Relaxed structures from a DFT study of Ag on Ge's site at the 90° Shockley partial in Ge (Fd-3m)

They can include metastable forms and reference structures, such as a clean host or a free molecule. Learned potentials proposed many of the starting structures, and made any amorphous part.

The defect in the dipole's cell (AgGe575, charge -1), relaxed in r2SCAN:
576
Lattice="19.6782 -19.7375 0.0104 21.9969 19.7375 -0.0297 0 0 16.0607" pbc="T T T"
Ge 20.501 -16.857 0.016
Ge 22.783 -16.021 0.014
Ge 15.736 -13.56 0.013
Ge 22.694 -13.563 0.01
Ge 18.054 -12.735 0.015
Ge 24.973 -12.699 0.007
Ge 11.009 -10.29 0.017
Ge 18.025 -10.267 0.01
Ge 24.95 -10.256 0.003
Ge 20.347 -9.45 0.007
Ge 20.382 -6.986 0.006
Ge 27.276 -7 -0.007
Ge 15.738 -6.158 0
Ge 22.708 -6.167 -0.001
Ge 29.588 -6.211 0.025
Ge 8.61 -6.143 0.009
Ge 15.847 -3.689 -0.002
Ge 3.821 -2.878 0.021
Ge 18.223 -2.88 -0.007
Ge 18.533 -0.426 0.005
Ge 1.122 0.414 0.032
Ge 35.525 2.825 0.007
Ge 7.671 2.91 -0.004
Ge 21.158 2.869 -0.003
Ge 14.359 3.015 0.015
Ge 30.616 3.606 0.047
Ge 23.506 3.7 -0.007
Ge 37.826 3.711 -0.001
Ge 16.661 3.765 0.001
Ge 30.647 6.104 0.017
Ge 16.717 6.202 0.005
Ge 23.61 6.163 -0.004
Ge 32.999 6.944 -0.01
Ge 12.167 7.016 -0.013
Ge 19.023 7.007 -0.003
Ge 25.951 6.977 -0.005
Ge 12.157 9.431 -0.004
Ge 25.978 9.447 -0.005
Ge 19.039 9.456 0
Ge 14.445 10.262 0.022
Ge 21.343 10.282 -0.008
Ge 28.312 10.264 0.009
Ge 14.404 12.701 0.043
Ge 21.304 12.74 -0.009
Ge 28.285 12.742 -0.004
Ge 16.699 13.508 -0.015
Ge 23.609 13.566 -0.012
Ge 23.513 16.026 -0.013
Ge 18.881 16.834 -0.015
Ge 29.644 -3.762 0.122
Ge 3.489 -0.415 0.083
Ge 7.949 0.444 0.073
Ge 31.946 -2.988 0.19
Ge 13.93 0.637 0.273
Ge 32.486 -0.638 0.699
Ge 11.609 0.643 1.304
Ge 34.797 -0.628 1.734
Ge 11.045 2.994 1.843
Ge 12.2 -6.08 1.942
Ge 12.239 -3.577 1.872
Ge 28.807 -0.435 1.946
Ge 24.351 0.4 1.925
Ge 8.717 7.061 1.938
Ge 17.046 -16.852 2.024
Ge 19.339 -16.014 2.026
Ge 19.236 -13.557 2.019
Ge 26.125 -13.531 1.999
Ge 14.504 -12.791 2.019
Ge 21.538 -12.732 2.015
Ge 14.503 -10.294 2.011
Ge 21.506 -10.274 2.011
Ge 28.378 -10.255 1.983
Ge 16.843 -9.461 2.019
Ge 30.695 -9.509 2.008
Ge 9.838 -9.431 2.026
Ge 23.81 -9.441 2.011
Ge 30.683 -7.091 2.019
Ge 16.88 -6.981 2.02
Ge 23.841 -6.988 2.009
Ge 9.844 -6.922 2.013
Ge 19.227 -6.169 2.014
Ge 26.152 -6.174 2
Ge 5.026 -3.687 2.035
Ge 19.347 -3.702 2.01
Ge 26.248 -3.719 1.998
Ge 35.236 -3.016 2.024
Ge 21.703 -2.878 1.989
Ge 7.351 -2.828 2.044
Ge 14.687 -2.818 1.983
Ge 21.979 -0.421 1.982
Ge 17.499 0.424 2.035
Ge 39.367 0.42 1.991
Ge 4.262 2.884 2.015
Ge 17.721 2.882 2.013
Ge 24.663 2.857 1.987
Ge 34.17 3.535 2.002
Ge 20.044 3.705 2.006
Ge 27.052 3.659 1.984
Ge 6.508 3.764 1.981
Ge 13.276 3.886 2.001
Ge 27.125 6.14 1.995
Ge 34.159 6.058 1.993
Ge 20.144 6.164 2.005
Ge 13.302 6.289 2.018
Ge 29.487 6.934 2.039
Ge 15.606 7.037 2.014
Ge 22.463 6.996 2.002
Ge 29.504 9.436 2.016
Ge 15.603 9.467 2.024
Ge 22.493 9.459 2.003
Ge 17.896 10.281 2.01
Ge 24.813 10.287 1.998
Ge 17.85 12.726 2.007
Ge 24.785 12.752 1.999
Ge 20.14 13.555 2.001
Ge 27.108 13.583 2.003
Ge 20.043 16.006 1.993
Ge 22.322 16.846 1.993
Ge 22.013 19.309 2.005
Ge 32.967 -6.281 2.109
Ge 28.55 -2.896 2.074
Ge 15.185 -0.388 2.082
Ge 4.665 0.432 2.089
Ge 31.709 2.77 2.115
Ge 32.978 -3.856 2.191
Ge 7.08 -0.358 2.198
Ge 31.101 0.361 2.423
Ge 11.746 -0.361 3.608
Ge 35.759 0.354 3.835
Ge 11.135 -2.767 3.909
Ge 38.172 -0.437 3.941
Ge 27.665 0.395 3.923
Ge 9.888 3.848 3.863
Ge 9.873 6.271 3.922
Ge 20.512 -16.851 4.033
Ge 22.79 -16.011 4.033
Ge 15.727 -13.582 4.021
Ge 22.691 -13.56 4.023
Ge 18.048 -12.75 4.023
Ge 24.979 -12.73 4.017
Ge 11.006 -10.299 4.028
Ge 18.024 -10.283 4.021
Ge 24.942 -10.286 4.015
Ge 20.346 -9.461 4.018
Ge 27.235 -9.469 3.998
Ge 13.335 -9.426 4.009
Ge 20.381 -6.998 4.016
Ge 27.235 -7.041 4.009
Ge 13.354 -6.921 3.985
Ge 29.547 -6.314 4.019
Ge 22.702 -6.169 4.014
Ge 8.681 -6.052 4.031
Ge 15.718 -6.129 4.025
Ge 29.582 -3.907 4.008
Ge 22.806 -3.711 4.004
Ge 15.799 -3.648 4.029
Ge 8.67 -3.532 4.024
Ge 3.79 -2.888 4.034
Ge 18.197 -2.864 4.021
Ge 25.123 -2.887 3.996
Ge 3.471 -0.424 4.039
Ge 25.354 -0.427 3.977
Ge 1.145 0.423 4.015
Ge 20.882 0.413 4.027
Ge 28.159 2.826 4.029
Ge 35.486 2.826 3.982
Ge 14.3 2.897 3.982
Ge 21.168 2.87 4.01
Ge 7.622 3.011 4.015
Ge 16.609 3.712 4.018
Ge 23.517 3.698 3.996
Ge 37.807 3.686 3.991
Ge 16.696 6.168 4.021
Ge 23.62 6.168 4.003
Ge 32.997 6.929 4.011
Ge 19.007 6.984 4.013
Ge 25.96 6.998 3.994
Ge 12.162 7.063 4.019
Ge 19.029 9.437 4.014
Ge 12.152 9.481 4.029
Ge 25.994 9.474 4.001
Ge 14.463 10.244 4.046
Ge 21.332 10.271 4.013
Ge 28.335 10.305 4.013
Ge 21.292 12.729 4.012
Ge 28.333 12.799 4.006
Ge 16.711 13.522 4.031
Ge 23.597 13.554 4.008
Ge 23.491 16.011 4.004
Ge 18.904 16.849 4.006
Ge 36.342 -3.773 4.055
Ge 18.509 -0.41 4.082
Ge 14.043 0.437 4.063
Ge 30.605 3.584 4.148
Ge 30.641 6.089 4.079
Ge 14.441 12.666 4.083
Ge 31.805 -3.002 4.197
Ge 8.049 0.623 4.301
Ge 31.232 -0.647 4.721
Ge 10.361 0.634 5.34
Ge 28.908 -0.634 5.733
Ge 28.48 -3.017 5.939
Ge 39.344 0.409 5.948
Ge 10.924 2.974 5.87
Ge 17.015 -16.863 6.035
Ge 19.318 -16.029 6.037
Ge 19.223 -13.568 6.034
Ge 26.123 -13.515 6.039
Ge 14.552 -12.739 6.028
Ge 21.528 -12.744 6.032
Ge 14.528 -10.26 6.013
Ge 21.494 -10.286 6.029
Ge 28.384 -10.263 6.003
Ge 23.798 -9.46 6.022
Ge 30.684 -9.466 6.041
Ge 9.837 -9.437 6.036
Ge 16.862 -9.446 6.025
Ge 16.896 -6.976 6.021
Ge 23.82 -7.011 6.023
Ge 9.844 -6.933 6.034
Ge 19.238 -6.167 6.023
Ge 26.126 -6.207 6.017
Ge 12.195 -6.089 6.01
Ge 26.184 -3.769 6.007
Ge 5.009 -3.71 6.03
Ge 19.351 -3.705 6.019
Ge 12.228 -3.587 5.985
Ge 21.698 -2.875 6.016
Ge 35.17 -2.921 6.034
Ge 7.313 -2.824 6.02
Ge 34.886 -0.451 5.957
Ge 21.993 -0.422 6.028
Ge 24.328 0.42 6.01
Ge 4.269 2.897 6.029
Ge 17.709 2.873 6.028
Ge 24.638 2.877 6.016
Ge 13.236 3.732 5.997
Ge 20.042 3.696 6.018
Ge 27.001 3.714 6.005
Ge 34.312 3.668 6.026
Ge 6.52 3.788 6.043
Ge 34.23 6.145 6.014
Ge 13.268 6.176 6.007
Ge 20.142 6.159 6.02
Ge 27.104 6.178 6.01
Ge 8.732 7.042 5.956
Ge 15.571 6.992 6.032
Ge 22.467 6.983 6.015
Ge 29.461 6.977 6.049
Ge 22.493 9.447 6.017
Ge 29.495 9.462 6.027
Ge 17.887 10.247 6.025
Ge 24.815 10.269 6.015
Ge 17.853 12.69 6.028
Ge 24.781 12.736 6.012
Ge 20.134 13.555 6.021
Ge 27.101 13.563 6.013
Ge 20.045 16.014 6.024
Ge 22.327 16.851 6.017
Ge 22.032 19.318 5.986
Ge 30.67 -7.045 6.061
Ge 32.968 -6.267 6.095
Ge 14.645 -2.818 6.067
Ge 6.801 -0.387 6.13
Ge 4.498 0.43 6.07
Ge 17.331 0.427 6.094
Ge 31.988 2.806 6.135
Ge 15.584 9.434 6.055
Ge 32.957 -3.844 6.157
Ge 14.904 -0.351 6.204
Ge 32.607 0.391 6.436
Ge 10.23 -0.393 7.621
Ge 27.946 0.388 7.821
Ge 10.854 -2.804 7.916
Ge 25.537 -0.437 7.948
Ge 36.029 0.379 7.934
Ge 9.89 3.832 7.91
Ge 20.501 -16.857 8.047
Ge 22.783 -16.02 8.044
Ge 15.734 -13.563 8.042
Ge 22.694 -13.562 8.04
Ge 18.052 -12.736 8.043
Ge 24.973 -12.697 8.037
Ge 11.01 -10.289 8.045
Ge 18.023 -10.269 8.039
Ge 24.949 -10.254 8.033
Ge 20.345 -9.451 8.036
Ge 13.348 -9.45 8.024
Ge 27.25 -9.435 8.01
Ge 13.382 -6.962 8.001
Ge 20.381 -6.988 8.036
Ge 27.272 -6.994 8.026
Ge 15.739 -6.158 8.033
Ge 22.706 -6.166 8.033
Ge 8.61 -6.142 8.04
Ge 36.292 -3.796 8.032
Ge 8.528 -3.667 8.028
Ge 15.848 -3.69 8.034
Ge 22.823 -3.704 8.024
Ge 29.597 -3.73 7.952
Ge 18.224 -2.88 8.034
Ge 25.16 -2.888 8.027
Ge 18.534 -0.427 8.039
Ge 38.332 -0.435 7.991
Ge 20.87 0.414 8.02
Ge 28.206 2.845 7.96
Ge 35.522 2.821 8.036
Ge 7.672 2.911 8.025
Ge 21.159 2.868 8.03
Ge 14.36 3.015 8.047
Ge 23.507 3.699 8.029
Ge 37.823 3.708 8.026
Ge 16.663 3.764 8.033
Ge 30.649 6.105 8.038
Ge 16.718 6.201 8.039
Ge 23.61 6.162 8.028
Ge 9.864 6.252 7.964
Ge 32.999 6.945 8.018
Ge 12.164 7.024 8.006
Ge 19.024 7.006 8.03
Ge 25.952 6.977 8.031
Ge 12.151 9.442 8.018
Ge 25.979 9.446 8.029
Ge 19.039 9.455 8.036
Ge 21.344 10.281 8.026
Ge 28.312 10.264 8.04
Ge 21.304 12.739 8.026
Ge 28.286 12.741 8.027
Ge 16.693 13.507 8.026
Ge 23.61 13.565 8.022
Ge 23.515 16.024 8.022
Ge 18.87 16.833 8.029
Ge 29.575 -6.18 8.061
Ge 3.821 -2.878 8.054
Ge 3.489 -0.415 8.113
Ge 1.122 0.414 8.065
Ge 7.95 0.444 8.102
Ge 30.62 3.608 8.06
Ge 14.442 10.263 8.062
Ge 14.397 12.701 8.113
Ge 31.908 -2.986 8.189
Ge 13.93 0.637 8.305
Ge 32.472 -0.636 8.713
Ge 11.609 0.645 9.334
Ge 34.776 -0.632 9.762
Ge 12.239 -3.577 9.905
Ge 28.813 -0.434 9.927
Ge 11.044 2.996 9.872
Ge 19.234 -13.557 10.048
Ge 26.12 -13.538 10.028
Ge 14.507 -12.787 10.049
Ge 21.536 -12.733 10.045
Ge 14.507 -10.291 10.041
Ge 21.506 -10.274 10.039
Ge 28.372 -10.266 10.012
Ge 16.846 -9.46 10.05
Ge 30.681 -9.496 10.025
Ge 23.809 -9.44 10.042
Ge 23.854 -6.984 10.036
Ge 9.844 -6.923 10.042
Ge 19.232 -6.169 10.047
Ge 26.166 -6.164 10.042
Ge 12.2 -6.081 9.973
Ge 26.335 -3.702 10.016
Ge 21.714 -2.882 10.042
Ge 28.654 -2.881 9.959
Ge 14.687 -2.818 10.017
Ge 21.99 -0.425 10.018
Ge 24.365 0.397 9.967
Ge 39.359 0.42 10.021
Ge 4.26 2.88 10.045
Ge 17.722 2.881 10.045
Ge 24.67 2.853 10.022
Ge 34.172 3.546 10.028
Ge 27.065 3.641 10.017
Ge 20.045 3.704 10.04
Ge 6.506 3.759 10.009
Ge 13.273 3.894 10.028
Ge 27.131 6.125 10.026
Ge 34.163 6.065 10.022
Ge 20.145 6.162 10.037
Ge 13.296 6.299 10.043
Ge 15.603 7.038 10.046
Ge 22.465 6.994 10.034
Ge 8.713 7.054 9.963
Ge 29.506 9.43 10.045
Ge 22.495 9.456 10.036
Ge 17.892 10.283 10.042
Ge 24.816 10.282 10.033
Ge 17.847 12.727 10.044
Ge 24.788 12.749 10.032
Ge 20.136 13.554 10.035
Ge 27.11 13.582 10.034
Ge 20.035 16.005 10.029
Ge 22.316 16.845 10.026
Ge 22.006 19.306 10.034
Ge 17.042 -16.852 10.053
Ge 19.336 -16.016 10.055
Ge 9.838 -9.432 10.055
Ge 30.622 -7.079 10.088
Ge 16.885 -6.98 10.052
Ge 5.029 -3.688 10.066
Ge 19.355 -3.701 10.052
Ge 35.156 -3.03 10.059
Ge 7.353 -2.828 10.074
Ge 15.185 -0.387 10.115
Ge 4.665 0.43 10.119
Ge 17.5 0.423 10.068
Ge 31.716 2.791 10.132
Ge 29.492 6.926 10.068
Ge 15.598 9.466 10.062
Ge 32.908 -6.266 10.158
Ge 7.081 -0.358 10.227
Ge 32.853 -3.837 10.257
Ge 31.086 0.399 10.422
Ge 11.744 -0.359 11.638
Ge 11.133 -2.766 11.94
Ge 35.746 0.358 11.861
Ge 9.886 3.849 11.892
Ge 24.956 -12.766 12.046
Ge 24.907 -10.335 12.043
Ge 20.35 -9.459 12.049
Ge 27.19 -9.541 12.026
Ge 13.337 -9.424 12.039
Ge 27.198 -7.14 12.035
Ge 20.392 -6.996 12.047
Ge 13.355 -6.92 12.016
Ge 22.716 -6.169 12.044
Ag 29.509 -3.931 11.97
Ge 22.867 -3.714 12.04
Ge 25.211 -2.904 12.03
Ge 25.383 -0.444 12.011
Ge 38.16 -0.435 11.97
Ge 27.702 0.345 11.953
Ge 1.139 0.416 12.043
Ge 35.482 2.832 12.011
Ge 14.296 2.904 12.011
Ge 21.173 2.869 12.042
Ge 7.62 3.011 12.045
Ge 16.607 3.712 12.047
Ge 23.523 3.695 12.029
Ge 37.806 3.688 12.02
Ge 23.623 6.164 12.035
Ge 9.87 6.271 11.951
Ge 32.999 6.931 12.041
Ge 19.005 6.984 12.042
Ge 25.968 6.982 12.029
Ge 12.155 7.072 12.045
Ge 19.028 9.436 12.043
Ge 25.999 9.462 12.033
Ge 21.332 10.27 12.043
Ge 28.338 10.299 12.043
Ge 21.295 12.728 12.041
Ge 28.334 12.795 12.036
Ge 23.598 13.554 12.037
Ge 23.493 16.011 12.031
Ge 18.874 16.848 12.031
Ge 20.501 -16.862 12.062
Ge 22.778 -16.028 12.063
Ge 15.728 -13.579 12.051
Ge 22.673 -13.584 12.053
Ge 18.049 -12.748 12.053
Ge 11.007 -10.297 12.058
Ge 18.028 -10.281 12.051
Ge 29.441 -6.343 12.078
Ge 8.681 -6.054 12.061
Ge 15.72 -6.129 12.056
Ge 36.301 -3.769 12.08
Ge 15.802 -3.648 12.063
Ge 8.67 -3.534 12.054
Ge 3.791 -2.889 12.062
Ge 18.201 -2.865 12.057
Ge 3.469 -0.426 12.068
Ge 18.514 -0.411 12.114
Ge 14.04 0.443 12.093
Ge 20.889 0.412 12.059
Ge 28.176 2.789 12.063
Ge 30.646 6.084 12.111
Ge 16.694 6.167 12.051
Ge 12.135 9.491 12.053
Ge 14.447 10.253 12.074
Ge 14.419 12.678 12.111
Ge 16.693 13.525 12.061
Ge 30.615 3.579 12.18
Ge 31.705 -2.864 12.276
Ge 8.049 0.623 12.331
Ge 31.266 -0.518 12.757
Ge 10.36 0.636 13.372
Ge 28.967 -0.661 13.779
Ge 10.922 2.977 13.901
Ge 14.534 -10.253 14.044
Ge 28.381 -10.276 14.03
Ge 26.141 -6.221 14.034
Ge 12.194 -6.089 14.04
Ge 26.337 -3.785 14.019
Ge 19.369 -3.704 14.047
Ge 12.226 -3.587 14.015
Ge 21.725 -2.88 14.039
Ge 7.313 -2.825 14.05
Ge 34.887 -0.439 13.993
Ge 24.342 0.414 14.034
Ge 39.342 0.411 13.975
Ge 24.645 2.87 14.047
Ge 13.233 3.738 14.027
Ge 20.041 3.697 14.046
Ge 27.017 3.683 14.041
Ge 13.263 6.183 14.036
Ge 20.142 6.159 14.048
Ge 27.112 6.155 14.046
Ge 34.238 6.16 14.045
Ge 8.729 7.033 13.99
Ge 22.467 6.983 14.043
Ge 22.494 9.446 14.046
Ge 24.816 10.268 14.042
Ge 17.852 12.691 14.048
Ge 24.782 12.735 14.04
Ge 20.133 13.555 14.045
Ge 27.101 13.562 14.042
Ge 20.041 16.014 14.04
Ge 22.325 16.85 14.039
Ge 22.028 19.316 14.015
Ge 17.012 -16.862 14.065
Ge 19.316 -16.03 14.068
Ge 19.222 -13.568 14.066
Ge 26.119 -13.522 14.069
Ge 14.559 -12.729 14.059
Ge 21.527 -12.746 14.063
Ge 21.495 -10.286 14.062
Ge 23.799 -9.464 14.051
Ge 30.682 -9.483 14.087
Ge 9.837 -9.44 14.068
Ge 16.867 -9.441 14.055
Ge 30.637 -7.07 14.056
Ge 16.901 -6.973 14.051
Ge 23.83 -7.012 14.056
Ge 9.844 -6.935 14.065
Ge 32.925 -6.251 14.109
Ge 19.245 -6.165 14.052
Ge 5.01 -3.71 14.059
Ge 28.69 -3.072 14.108
Ge 35.136 -2.913 14.064
Ge 14.641 -2.816 14.095
Ge 22.006 -0.425 14.058
Ge 4.496 0.427 14.099
Ge 17.33 0.428 14.122
Ge 4.266 2.893 14.059
Ge 17.709 2.874 14.057
Ge 34.324 3.688 14.059
Ge 6.517 3.783 14.074
Ge 15.568 6.992 14.059
Ge 29.465 6.969 14.082
Ge 15.58 9.434 14.075
Ge 29.496 9.457 14.059
Ge 17.884 10.248 14.051
Ge 32.899 -3.819 14.163
Ge 6.801 -0.388 14.16
Ge 14.902 -0.349 14.232
Ge 32.003 2.841 14.187
Ge 32.633 0.447 14.509
Ge 10.229 -0.393 15.651
Ge 10.851 -2.804 15.946
Ge 27.957 0.35 15.858
Ge 9.889 3.832 15.944
Ge 27.252 -9.441 16.038
Ge 13.382 -6.962 16.031
Ge 36.306 -3.794 16.042
Ge 22.852 -3.707 16.045
Ge 25.205 -2.896 16.013
Ge 25.542 -0.441 15.979
Ge 38.341 -0.434 16.022
Ge 20.869 0.415 16.041
Ge 36.042 0.385 15.964
Ge 28.208 2.82 16.017
Ge 9.865 6.252 15.998
Ge 13.347 -9.45 16.055
Ge 8.526 -3.667 16.058
